Ba2SrMoO6 (C2/m), (31-1) surface, ending in O over O and O, from the bulk band edges
functional: HSE06
CBM depth below vacuum: 2.89 eV